Relaxed structures from a DFT study of Y in place of Zn at the 180° domain wall on (21-30) in wurtzite ZnO

They can include metastable forms and reference structures, such as a clean host or a free molecule. Learned potentials proposed many of the starting structures, and made any amorphous part.

The defect with the wall at one place (O108YZn107, charge +1), relaxed in r2SCAN+rVV10:
216
Lattice="10.3901 0 0 0 8.5351 0 -0.0003 3.0373 28.6637" pbc="T T T"
O 2.87 0.247 0.388
O 8.065 0.247 0.389
Zn 4.896 0.252 0.395
Zn 10.092 0.253 0.392
O 0.275 2.06 0.744
Zn 2.301 2.054 0.753
O 5.467 2.061 0.75
Zn 7.494 2.052 0.753
O 2.874 5.74 1.462
Zn 4.897 5.739 1.471
O 8.067 5.74 1.461
Zn 10.092 5.74 1.463
O 0.299 7.561 1.783
Zn 2.271 7.56 1.777
O 5.492 7.562 1.79
Zn 7.464 7.559 1.776
O 2.897 2.688 2.498
Zn 4.865 2.686 2.489
O 8.09 2.688 2.497
Zn 10.06 2.686 2.479
O 0.302 4.506 2.84
Zn 2.272 4.513 2.84
Zn 7.464 4.513 2.837
O 5.494 4.508 2.856
O 2.897 8.175 3.547
Zn 4.864 8.176 3.545
O 8.091 8.175 3.545
Zn 10.059 8.175 3.536
O 0.301 1.462 3.888
Zn 2.27 1.464 3.894
O 5.494 1.466 3.904
Zn 7.463 1.463 3.892
O 2.9 5.124 4.609
Zn 4.867 5.123 4.607
O 8.092 5.124 4.606
Zn 10.06 5.125 4.583
O 0.302 6.949 4.941
Zn 2.273 6.952 4.939
Zn 7.466 6.953 4.936
O 5.496 6.952 4.954
Zn 10.064 2.071 5.631
O 2.901 2.075 5.661
Zn 4.87 2.074 5.652
O 8.093 2.076 5.658
O 0.307 3.896 5.98
Zn 2.277 3.902 5.999
O 5.493 3.902 6.022
Zn 7.462 3.901 5.991
O 2.899 7.561 6.712
Zn 4.869 7.562 6.701
O 8.094 7.563 6.708
Zn 10.064 7.558 6.686
O 0.302 0.847 7.042
Zn 2.272 0.852 7.05
Zn 7.467 0.853 7.046
O 5.497 0.854 7.072
Zn 10.057 4.514 7.707
O 2.902 4.513 7.773
Zn 4.871 4.515 7.769
O 8.088 4.513 7.765
O 0.299 6.329 8.098
Zn 2.269 6.339 8.096
O 5.491 6.346 8.126
Zn 7.459 6.34 8.089
O 2.895 1.461 8.825
Zn 4.863 1.467 8.81
O 8.092 1.465 8.824
Zn 10.063 1.462 8.777
O 0.308 3.291 9.112
Zn 7.451 3.288 9.141
Zn 2.278 3.288 9.155
O 5.486 3.291 9.198
Zn 10.059 6.925 9.84
O 2.889 6.945 9.878
Zn 4.859 6.956 9.87
O 8.089 6.952 9.866
O 0.312 8.745 10.169
Zn 2.283 8.774 10.22
O 5.479 8.786 10.245
Zn 7.445 8.769 10.197
Zn 10.051 3.952 10.807
O 2.9 3.899 10.946
Zn 4.874 3.908 10.95
O 8.087 3.922 10.919
Zn 7.47 5.74 11.239
O 0.267 5.74 11.295
Zn 2.303 5.725 11.255
O 5.451 5.734 11.281
Zn 10.065 9.358 11.861
O 2.879 9.396 11.988
Zn 4.91 9.422 11.983
O 8.055 9.39 11.962
O 0.274 2.647 12.142
Zn 2.308 2.664 12.305
Zn 7.503 2.672 12.272
O 5.513 2.702 12.384
O 2.342 6.33 13.138
Zn 5.474 6.364 13.126
O 7.508 6.368 13.11
Zn 0.324 6.47 13.111
Zn 2.907 8.148 13.502
O 4.928 8.171 13.502
Zn 8.09 8.173 13.493
O 10.132 8.267 13.502
O 2.234 3.288 14.201
Zn 5.597 3.301 14.224
O 7.854 3.279 14.172
Y 10.378 3.282 14.16
Zn 2.958 5.098 14.524
O 4.947 5.099 14.537
Zn 8.048 5.24 14.561
O 10.056 5.35 14.576
Zn 0.359 8.702 15.31
O 7.485 8.738 15.253
O 2.324 8.785 15.251
Zn 5.51 8.768 15.257
Zn 2.959 2.081 15.592
O 4.947 2.098 15.589
Zn 8.052 1.992 15.712
O 10.051 1.94 15.783
O 2.332 5.719 16.285
Zn 5.502 5.738 16.338
O 7.475 5.722 16.337
Zn 0.371 5.767 16.384
Zn 8.121 7.546 16.703
Zn 2.934 7.556 16.68
O 4.9 7.567 16.669
O 10.088 7.553 16.725
O 2.326 2.667 17.354
Zn 5.5 2.686 17.41
O 7.473 2.681 17.409
Zn 0.365 2.649 17.488
Zn 2.924 4.506 17.732
O 4.891 4.514 17.724
Zn 8.129 4.504 17.746
O 10.105 4.489 17.705
O 2.298 8.16 18.422
Zn 5.523 8.164 18.45
O 7.492 8.169 18.436
Zn 0.329 8.171 18.489
Zn 2.927 9.984 18.8
O 4.894 9.99 18.786
Zn 8.116 9.99 18.828
O 10.084 9.985 18.848
Zn 0.32 5.112 19.503
O 2.29 5.113 19.471
Zn 5.526 5.119 19.5
O 7.497 5.116 19.483
Zn 2.922 6.939 19.848
O 4.892 6.943 19.834
Zn 8.114 6.945 19.859
O 10.084 6.931 19.851
O 2.299 10.603 20.54
Zn 0.331 10.604 20.608
Zn 5.513 10.603 20.564
O 7.483 10.606 20.561
Zn 2.922 3.899 20.897
O 4.891 3.898 20.884
Zn 8.114 3.898 20.91
O 10.084 3.898 20.893
Zn 0.323 7.55 21.62
O 2.293 7.554 21.59
Zn 5.515 7.554 21.609
O 7.485 7.556 21.599
Zn 2.92 9.379 21.962
O 4.889 9.38 21.951
Zn 8.112 9.38 21.973
O 10.082 9.371 21.972
O 2.293 4.507 22.642
Zn 0.323 4.509 22.665
Zn 5.516 4.507 22.658
O 7.486 4.51 22.651
Zn 2.92 6.334 23.009
O 4.889 6.332 22.999
Zn 8.114 6.335 23.015
O 10.083 6.33 23.008
Zn 0.324 9.99 23.736
O 2.294 9.992 23.709
Zn 5.516 9.992 23.722
O 7.486 9.994 23.718
O 4.891 3.286 24.049
Zn 2.923 3.286 24.053
Zn 8.118 3.286 24.059
O 10.087 3.285 24.052
Zn 0.327 6.944 24.769
O 2.296 6.943 24.757
Zn 5.52 6.944 24.764
O 7.489 6.944 24.762
Zn 2.926 8.767 25.116
O 4.894 8.768 25.114
Zn 8.12 8.767 25.121
O 10.088 8.765 25.121
Zn 0.325 3.896 25.819
O 2.296 3.901 25.805
Zn 5.519 3.895 25.817
O 7.49 3.901 25.809
Zn 2.925 5.723 26.171
O 4.895 5.72 26.162
Zn 8.12 5.723 26.174
O 10.089 5.718 26.163
Zn 0.328 9.385 26.886
O 2.299 9.382 26.871
Zn 5.52 9.384 26.883
O 7.491 9.383 26.874
Zn 2.895 11.206 27.189
O 4.919 11.204 27.198
Zn 8.088 11.205 27.19
O 10.113 11.204 27.196
O 2.325 6.348 27.91
O 7.516 6.347 27.912
Zn 0.298 6.356 27.904
Zn 5.49 6.355 27.906
Zn 2.897 8.156 28.265
O 4.923 8.162 28.273
Zn 8.088 8.155 28.264
O 10.114 8.16 28.268

The defect with the wall at one place (O108YZn107, charge +1), relaxed in r2SCAN+rVV10:
216
Lattice="10.3901 0 0 0 8.5351 0 -0.0003 3.0373 28.6637" pbc="T T T"
O 2.871 0.247 0.39
O 8.065 0.247 0.389
Zn 4.897 0.253 0.396
Zn 10.093 0.253 0.393
O 0.276 2.06 0.745
Zn 2.302 2.054 0.754
O 5.468 2.061 0.751
Zn 7.495 2.053 0.753
O 2.875 5.742 1.461
Zn 4.898 5.74 1.47
O 8.068 5.741 1.459
Zn 10.093 5.741 1.461
O 0.3 7.562 1.785
Zn 2.272 7.561 1.779
O 5.493 7.563 1.792
Zn 7.465 7.56 1.776
O 2.897 2.689 2.5
Zn 4.866 2.686 2.489
O 8.091 2.689 2.498
Zn 10.061 2.686 2.481
O 0.303 4.508 2.838
Zn 2.273 4.515 2.839
Zn 7.464 4.514 2.834
O 5.495 4.509 2.855
O 2.897 8.176 3.55
Zn 4.865 8.177 3.546
O 8.091 8.177 3.546
Zn 10.06 8.176 3.537
O 0.302 1.463 3.89
Zn 2.271 1.464 3.896
O 5.495 1.467 3.906
Zn 7.463 1.464 3.892
O 2.9 5.127 4.607
Zn 4.867 5.126 4.604
O 8.092 5.127 4.603
Zn 10.061 5.128 4.58
O 0.302 6.951 4.944
Zn 2.274 6.954 4.944
Zn 7.467 6.955 4.938
O 5.496 6.954 4.957
Zn 10.064 2.071 5.634
O 2.901 2.075 5.663
Zn 4.87 2.075 5.653
O 8.094 2.077 5.659
O 0.307 3.898 5.976
Zn 2.277 3.904 5.996
O 5.494 3.904 6.018
Zn 7.462 3.903 5.985
O 2.898 7.564 6.718
Zn 4.868 7.565 6.703
O 8.094 7.565 6.71
Zn 10.065 7.561 6.688
O 0.302 0.851 7.047
Zn 7.467 0.856 7.048
Zn 2.272 0.855 7.054
O 5.497 0.857 7.075
Zn 10.056 4.518 7.7
O 2.902 4.517 7.767
Zn 4.87 4.518 7.762
O 8.087 4.519 7.758
O 0.301 6.33 8.101
Zn 2.272 6.341 8.106
O 5.489 6.348 8.13
Zn 7.458 6.344 8.093
O 2.895 1.466 8.832
Zn 4.865 1.467 8.816
O 8.092 1.469 8.827
Zn 10.064 1.465 8.786
O 0.309 3.298 9.105
Zn 7.449 3.294 9.132
Zn 2.278 3.297 9.152
O 5.484 3.297 9.192
Zn 10.055 6.931 9.835
O 2.883 6.94 9.891
Zn 4.852 6.96 9.869
O 8.087 6.953 9.868
O 0.305 8.749 10.178
Zn 2.275 8.772 10.214
O 5.479 8.788 10.249
Zn 7.444 8.771 10.195
Zn 10.046 3.954 10.797
O 2.896 3.912 10.94
Zn 4.868 3.911 10.94
O 8.084 3.928 10.907
O 0.278 5.745 11.315
Zn 2.26 5.736 11.3
O 5.473 5.739 11.296
Zn 7.436 5.744 11.255
Zn 10.047 9.343 11.895
O 2.893 9.386 12.001
Zn 4.866 9.409 12.001
O 8.082 9.383 11.98
O 0.272 2.648 12.127
Zn 2.303 2.668 12.285
Zn 7.499 2.676 12.252
O 5.511 2.698 12.364
Zn 4.888 6.371 13.032
O 8.023 6.382 13.012
Zn 10.042 6.491 12.999
O 2.861 6.335 13.066
Zn 2.314 8.16 13.401
O 5.428 8.188 13.415
Zn 7.446 8.196 13.379
O 0.274 8.271 13.41
Y 10.376 3.286 14.147
O 2.234 3.28 14.188
Zn 5.593 3.299 14.203
O 7.849 3.283 14.155
O 4.983 5.091 14.545
Zn 2.935 5.07 14.564
Zn 7.997 5.232 14.566
O 10.083 5.334 14.593
Zn 0.335 8.7 15.334
O 7.494 8.739 15.263
O 2.351 8.778 15.267
Zn 5.462 8.77 15.288
Zn 2.955 2.072 15.585
O 4.943 2.101 15.579
Zn 8.047 1.99 15.695
O 10.048 1.94 15.772
O 2.33 5.711 16.298
Zn 5.499 5.731 16.336
O 7.474 5.723 16.334
Zn 0.366 5.763 16.384
O 10.086 7.549 16.733
Zn 2.928 7.551 16.682
O 4.895 7.557 16.677
Zn 8.117 7.55 16.692
O 2.324 2.665 17.349
Zn 5.503 2.687 17.403
O 7.475 2.682 17.397
Zn 0.362 2.649 17.481
Zn 2.926 4.497 17.744
O 4.892 4.511 17.729
Zn 8.131 4.502 17.744
O 10.105 4.486 17.712
O 2.297 8.155 18.428
O 7.494 8.166 18.435
Zn 0.33 8.17 18.496
Zn 5.526 8.162 18.456
Zn 2.926 9.981 18.794
O 4.894 9.989 18.778
Zn 8.114 9.99 18.818
O 10.083 9.984 18.843
Zn 0.321 5.109 19.506
O 2.29 5.111 19.477
Zn 5.527 5.117 19.502
O 7.498 5.114 19.481
O 4.893 6.94 19.837
Zn 2.923 6.936 19.852
Zn 8.115 6.943 19.858
O 10.085 6.929 19.855
O 2.3 10.6 20.536
Zn 0.331 10.602 20.604
Zn 5.514 10.601 20.559
O 7.483 10.603 20.554
Zn 2.923 3.895 20.901
O 4.892 3.895 20.886
Zn 8.114 3.895 20.908
O 10.085 3.894 20.896
Zn 0.324 7.548 21.623
O 2.294 7.552 21.593
Zn 5.516 7.553 21.611
O 7.486 7.554 21.599
O 4.89 9.38 21.948
Zn 2.921 9.378 21.96
Zn 8.113 9.38 21.969
O 10.083 9.37 21.97
O 2.294 4.505 22.644
O 7.487 4.508 22.65
Zn 0.324 4.507 22.666
Zn 5.517 4.505 22.659
Zn 2.921 6.332 23.011
O 4.891 6.33 23.001
Zn 8.115 6.333 23.014
O 10.084 6.328 23.01
Zn 0.325 9.989 23.734
O 2.296 9.991 23.708
Zn 5.517 9.991 23.719
O 7.488 9.992 23.714
Zn 2.924 3.284 24.056
O 4.892 3.284 24.05
Zn 8.119 3.285 24.058
O 10.088 3.283 24.054
Zn 0.328 6.944 24.771
O 2.297 6.942 24.759
Zn 5.522 6.944 24.765
O 7.491 6.943 24.762
Zn 2.928 8.766 25.115
O 4.895 8.767 25.113
Zn 8.121 8.767 25.118
O 10.089 8.764 25.12
Zn 0.327 3.895 25.82
O 2.297 3.9 25.806
Zn 5.521 3.894 25.818
O 7.491 3.901 25.808
Zn 2.927 5.722 26.172
O 4.896 5.719 26.163
Zn 8.121 5.722 26.173
O 10.09 5.718 26.165
Zn 0.329 9.385 26.885
O 2.301 9.382 26.871
Zn 5.521 9.384 26.881
O 7.492 9.383 26.872
Zn 2.896 11.205 27.19
O 4.92 11.204 27.199
Zn 8.089 11.205 27.19
O 10.114 11.203 27.198
O 2.326 6.348 27.912
O 7.518 6.347 27.912
Zn 0.299 6.355 27.905
Zn 5.491 6.355 27.906
Zn 2.898 8.156 28.264
O 4.924 8.162 28.272
Zn 8.089 8.155 28.262
O 10.116 8.16 28.267

The defect with the wall at one place (O108YZn107, charge +1), relaxed in r2SCAN+rVV10:
216
Lattice="10.3901 0 0 0 8.5351 0 -0.0003 3.0373 28.6637" pbc="T T T"
O 2.874 0.247 0.392
O 8.066 0.247 0.392
Zn 4.901 0.253 0.397
Zn 10.093 0.253 0.398
O 0.277 2.06 0.749
O 5.47 2.062 0.75
Zn 2.304 2.053 0.755
Zn 7.497 2.054 0.755
O 2.877 5.742 1.462
Zn 4.901 5.74 1.47
O 8.068 5.741 1.463
Zn 10.093 5.742 1.467
O 0.301 7.562 1.79
Zn 2.273 7.56 1.78
O 5.495 7.563 1.793
Zn 7.467 7.56 1.781
O 2.898 2.69 2.499
Zn 4.867 2.688 2.488
O 8.092 2.69 2.5
Zn 10.061 2.687 2.484
O 0.303 4.508 2.845
Zn 2.273 4.515 2.838
Zn 7.466 4.515 2.842
O 5.496 4.51 2.855
O 2.898 8.177 3.55
Zn 4.866 8.178 3.547
Zn 10.06 8.177 3.542
O 8.091 8.177 3.552
O 0.301 1.465 3.894
Zn 2.27 1.465 3.893
O 5.495 1.467 3.903
Zn 7.464 1.465 3.897
O 2.9 5.129 4.605
Zn 4.868 5.127 4.603
O 8.092 5.127 4.612
Zn 10.06 5.129 4.588
Zn 2.273 6.956 4.942
Zn 7.467 6.955 4.946
O 0.301 6.952 4.95
O 5.496 6.955 4.957
Zn 4.87 2.078 5.649
Zn 10.062 2.074 5.637
O 2.9 2.079 5.659
O 8.092 2.079 5.664
O 0.303 3.9 5.987
Zn 2.273 3.905 5.99
O 5.495 3.905 6.015
Zn 7.464 3.905 6.001
O 2.898 7.567 6.715
Zn 4.869 7.565 6.703
O 8.092 7.564 6.721
Zn 10.063 7.563 6.695
O 0.302 0.853 7.05
Zn 2.271 0.858 7.046
O 5.495 0.858 7.069
Zn 7.465 0.857 7.053
Zn 10.052 4.52 7.713
O 2.901 4.521 7.759
Zn 4.87 4.52 7.757
O 8.084 4.517 7.778
O 0.298 6.334 8.111
Zn 2.27 6.343 8.098
O 5.49 6.348 8.129
Zn 7.459 6.346 8.11
O 2.888 1.474 8.825
Zn 4.859 1.471 8.807
O 8.092 1.468 8.829
Zn 10.063 1.467 8.787
O 0.295 3.302 9.126
Zn 2.265 3.305 9.139
O 5.489 3.296 9.181
Zn 7.457 3.291 9.161
Zn 10.054 6.93 9.849
O 2.884 6.945 9.88
Zn 4.856 6.958 9.87
O 8.085 6.952 9.891
O 0.294 8.754 10.186
Zn 2.263 8.772 10.194
O 5.483 8.789 10.23
Zn 7.449 8.78 10.205
Zn 10.019 3.939 10.827
O 2.908 3.935 10.911
Zn 4.881 3.93 10.914
O 8.057 3.896 10.956
O 0.267 5.736 11.323
Zn 2.243 5.743 11.275
O 5.487 5.75 11.298
Zn 7.453 5.737 11.279
Zn 10.015 9.362 11.895
O 2.908 9.373 11.974
Zn 4.883 9.385 11.984
O 8.052 9.404 11.996
O 0.335 2.642 12.137
Zn 2.332 2.659 12.227
O 5.434 2.708 12.385
Zn 7.418 2.691 12.367
O 2.896 6.363 13.038
Zn 4.876 6.367 13.048
Zn 10.027 6.455 13.045
O 8.06 6.331 13.07
Zn 2.286 8.187 13.371
O 5.455 8.183 13.403
Zn 7.474 8.167 13.38
O 0.252 8.269 13.392
Y 0.004 3.297 14.14
O 2.532 3.283 14.138
Zn 4.786 3.317 14.103
O 8.147 3.3 14.108
Zn 7.44 5.094 14.447
O 5.389 5.107 14.467
Zn 2.398 5.242 14.506
O 0.313 5.359 14.517
O 7.517 8.771 15.25
Zn 0.304 8.677 15.316
O 2.323 8.736 15.257
Zn 5.487 8.8 15.264
Zn 8.086 2.025 15.649
O 4.865 2.082 15.595
Zn 2.873 2.005 15.674
O 10.123 1.946 15.777
O 7.507 5.71 16.3
O 2.38 5.727 16.372
Zn 5.486 5.739 16.352
Zn 0.365 5.773 16.449
Zn 8.099 7.534 16.659
O 10.073 7.548 16.735
Zn 2.956 7.566 16.7
O 4.92 7.574 16.658
O 2.306 2.669 17.398
Zn 5.521 2.678 17.367
O 7.491 2.674 17.364
Zn 0.345 2.647 17.512
O 4.917 4.502 17.727
Zn 8.117 4.507 17.719
O 10.099 4.485 17.726
Zn 2.955 4.485 17.772
O 2.301 8.167 18.437
Zn 5.537 8.167 18.449
O 7.501 8.156 18.418
Zn 0.331 8.172 18.495
Zn 2.943 9.981 18.828
O 4.908 9.996 18.769
Zn 8.106 9.984 18.801
O 10.075 9.976 18.862
Zn 0.328 5.106 19.521
O 2.297 5.109 19.495
Zn 5.54 5.115 19.505
O 7.508 5.108 19.473
O 4.898 6.94 19.826
Zn 8.122 6.941 19.845
Zn 2.927 6.937 19.855
O 10.093 6.927 19.855
O 7.489 10.599 20.544
Zn 0.333 10.597 20.616
O 2.303 10.601 20.557
Zn 5.521 10.602 20.555
Zn 2.929 3.895 20.917
O 4.898 3.896 20.886
Zn 8.119 3.891 20.902
O 10.09 3.89 20.905
Zn 0.328 7.546 21.625
O 7.492 7.55 21.589
O 2.299 7.551 21.597
Zn 5.522 7.551 21.604
O 4.897 9.378 21.944
Zn 2.928 9.374 21.974
Zn 8.115 9.376 21.962
O 10.085 9.365 21.98
O 7.493 4.504 22.646
Zn 0.327 4.505 22.675
O 2.297 4.506 22.657
Zn 5.524 4.503 22.66
Zn 2.927 6.332 23.016
O 4.896 6.331 22.997
Zn 8.118 6.332 23.009
O 10.088 6.327 23.012
Zn 0.328 9.987 23.741
O 2.299 9.99 23.717
Zn 5.522 9.989 23.717
O 7.492 9.989 23.71
Zn 2.929 3.283 24.064
O 4.897 3.283 24.05
Zn 8.121 3.282 24.057
O 10.09 3.28 24.06
Zn 0.331 6.942 24.773
O 2.3 6.942 24.763
Zn 5.526 6.943 24.763
O 7.495 6.941 24.758
Zn 2.932 8.764 25.123
O 4.899 8.766 25.112
Zn 8.123 8.765 25.118
O 10.091 8.762 25.127
Zn 0.329 3.893 25.826
O 2.299 3.899 25.812
Zn 5.525 3.893 25.819
O 7.495 3.899 25.808
Zn 2.93 5.721 26.175
O 4.899 5.719 26.161
Zn 8.123 5.721 26.173
O 10.093 5.717 26.167
Zn 0.331 9.384 26.89
O 2.302 9.382 26.875
Zn 5.525 9.384 26.882
O 7.496 9.382 26.873
Zn 2.898 11.204 27.195
O 4.923 11.204 27.2
Zn 8.091 11.204 27.193
O 10.116 11.202 27.203
O 2.327 6.348 27.913
O 7.521 6.346 27.912
Zn 0.3 6.355 27.908
Zn 5.495 6.355 27.905
Zn 2.9 8.155 28.267
O 4.926 8.162 28.272
Zn 8.091 8.155 28.266
O 10.117 8.16 28.274

The defect with the wall at one place (O108YZn107, charge +1), relaxed in r2SCAN+rVV10:
216
Lattice="10.3901 0 0 0 8.5351 0 -0.0003 3.0373 28.6637" pbc="T T T"
O 2.875 0.247 0.392
O 8.068 0.245 0.39
Zn 4.902 0.254 0.398
Zn 10.095 0.253 0.395
O 0.278 2.06 0.748
Zn 2.304 2.052 0.756
O 5.472 2.062 0.752
Zn 7.499 2.052 0.755
O 2.877 5.741 1.464
Zn 4.902 5.74 1.473
O 8.069 5.739 1.463
Zn 10.094 5.74 1.467
O 0.301 7.561 1.788
Zn 2.273 7.559 1.778
O 5.496 7.563 1.793
Zn 7.468 7.559 1.778
O 2.898 2.688 2.5
Zn 4.867 2.686 2.49
O 8.092 2.688 2.501
Zn 10.061 2.686 2.483
O 0.302 4.507 2.846
Zn 2.272 4.513 2.839
Zn 7.466 4.513 2.841
O 5.496 4.508 2.857
O 2.897 8.176 3.548
Zn 4.864 8.177 3.546
Zn 10.059 8.175 3.54
O 8.09 8.175 3.55
O 0.299 1.463 3.894
Zn 2.269 1.463 3.894
O 5.494 1.466 3.905
Zn 7.463 1.463 3.897
O 2.898 5.126 4.607
Zn 4.866 5.125 4.605
O 8.09 5.124 4.613
Zn 10.058 5.126 4.589
O 0.299 6.95 4.947
Zn 2.27 6.953 4.939
Zn 7.465 6.953 4.942
O 5.494 6.953 4.956
Zn 10.059 2.071 5.637
O 2.897 2.075 5.66
Zn 4.866 2.075 5.651
O 8.089 2.076 5.665
O 0.299 3.897 5.99
Zn 2.27 3.902 5.991
O 5.492 3.902 6.017
Zn 7.46 3.902 6
O 2.894 7.564 6.711
Zn 4.864 7.564 6.701
O 8.088 7.563 6.717
Zn 10.058 7.56 6.691
Zn 2.267 0.854 7.048
O 0.297 0.85 7.051
O 5.489 0.855 7.072
Zn 7.459 0.854 7.053
Zn 10.048 4.516 7.717
O 2.894 4.515 7.761
Zn 4.862 4.515 7.758
O 8.079 4.514 7.778
O 0.292 6.332 8.107
Zn 2.264 6.339 8.094
O 5.483 6.344 8.124
Zn 7.452 6.344 8.103
O 2.883 1.468 8.825
Zn 4.854 1.468 8.811
O 8.081 1.465 8.832
Zn 10.051 1.461 8.785
O 0.286 3.294 9.132
Zn 2.257 3.297 9.141
O 5.481 3.295 9.187
Zn 7.448 3.29 9.16
Zn 10.044 6.934 9.841
O 2.876 6.945 9.873
Zn 4.847 6.955 9.863
O 8.076 6.951 9.883
O 0.285 8.757 10.194
Zn 2.257 8.771 10.201
O 5.474 8.783 10.236
Zn 7.441 8.776 10.211
Zn 10.022 3.931 10.833
O 2.876 3.928 10.915
Zn 4.846 3.926 10.916
O 8.057 3.893 10.958
O 0.255 5.737 11.308
Zn 2.232 5.744 11.268
O 5.476 5.744 11.292
Zn 7.441 5.736 11.268
Zn 10.014 9.367 11.9
O 2.877 9.369 11.982
Zn 4.847 9.377 11.982
O 8.051 9.402 11.998
O 0.316 2.656 12.191
Zn 2.312 2.664 12.263
Zn 7.349 2.672 12.314
O 5.39 2.699 12.376
O 2.87 6.372 13.027
Zn 4.843 6.366 13.03
Zn 10.03 6.444 13.03
O 8.061 6.33 13.055
Zn 2.238 8.192 13.409
O 5.484 8.179 13.408
Zn 7.452 8.17 13.41
O 0.26 8.259 13.405
O 2.692 3.293 14.127
Zn 4.739 3.3 14.134
O 7.981 3.285 14.117
Y 10.147 3.313 14.142
Zn 7.36 5.134 14.416
O 5.346 5.124 14.463
Zn 2.386 5.215 14.481
O 0.314 5.324 14.491
Zn 10.083 8.727 15.21
O 2.866 8.751 15.164
Zn 4.896 8.781 15.156
O 8.05 8.787 15.163
Zn 7.38 2.026 15.525
O 5.362 2.094 15.534
Zn 2.386 2.014 15.615
O 0.318 1.968 15.674
Zn 5.478 5.737 16.347
O 7.507 5.704 16.281
O 2.382 5.728 16.35
Zn 0.374 5.789 16.419
Zn 2.937 7.548 16.729
Zn 8.062 7.513 16.689
O 10.092 7.547 16.736
O 4.955 7.564 16.683
O 2.384 2.68 17.431
Zn 5.486 2.685 17.432
O 7.512 2.668 17.362
Zn 0.376 2.668 17.528
O 4.927 4.515 17.739
Zn 8.124 4.491 17.696
O 10.111 4.49 17.701
Zn 2.966 4.507 17.767
O 2.309 8.169 18.445
O 7.511 8.162 18.427
Zn 0.337 8.177 18.477
Zn 5.546 8.165 18.455
Zn 2.958 9.978 18.844
O 4.92 9.986 18.804
Zn 8.121 9.995 18.782
O 10.093 9.986 18.844
Zn 0.332 5.115 19.505
O 2.301 5.119 19.494
Zn 5.56 5.125 19.515
O 7.527 5.111 19.458
O 4.907 6.943 19.84
Zn 8.137 6.94 19.849
Zn 2.938 6.939 19.867
O 10.106 6.936 19.85
O 7.509 10.599 20.54
Zn 0.34 10.6 20.611
O 2.309 10.604 20.569
Zn 5.543 10.606 20.579
Zn 2.938 3.9 20.911
O 4.909 3.899 20.888
Zn 8.131 3.894 20.893
O 10.101 3.897 20.893
Zn 0.338 7.549 21.622
O 2.308 7.557 21.605
Zn 5.532 7.555 21.613
O 7.502 7.55 21.59
Zn 2.937 9.379 21.982
O 4.906 9.38 21.957
Zn 8.125 9.378 21.961
O 10.095 9.369 21.975
O 7.502 4.505 22.639
Zn 0.336 4.507 22.665
O 2.306 4.509 22.654
Zn 5.532 4.506 22.663
Zn 2.934 6.333 23.02
O 4.904 6.332 23.003
Zn 8.126 6.332 23.01
O 10.096 6.329 23.009
Zn 0.334 9.989 23.739
O 2.305 9.993 23.724
Zn 5.531 9.991 23.729
O 7.501 9.991 23.71
Zn 2.935 3.286 24.063
O 4.904 3.286 24.053
Zn 8.129 3.285 24.053
O 10.098 3.284 24.053
Zn 0.336 6.943 24.771
O 2.306 6.943 24.765
Zn 5.533 6.944 24.768
O 7.501 6.941 24.758
Zn 2.937 8.765 25.126
O 4.905 8.767 25.119
Zn 8.13 8.766 25.117
O 10.097 8.764 25.124
Zn 0.334 3.895 25.821
O 2.304 3.901 25.812
Zn 5.53 3.895 25.821
O 7.5 3.899 25.804
Zn 2.934 5.722 26.177
O 4.904 5.72 26.165
Zn 8.129 5.721 26.173
O 10.098 5.718 26.166
Zn 0.334 9.384 26.889
O 2.306 9.382 26.878
Zn 5.529 9.385 26.887
O 7.5 9.381 26.872
Zn 2.902 11.205 27.193
O 4.927 11.205 27.201
Zn 8.096 11.204 27.189
O 10.12 11.204 27.2
O 2.33 6.348 27.915
O 7.524 6.345 27.912
Zn 0.303 6.355 27.907
Zn 5.498 6.356 27.908
Zn 2.903 8.155 28.269
O 4.929 8.162 28.275
Zn 8.094 8.154 28.265
O 10.12 8.16 28.273
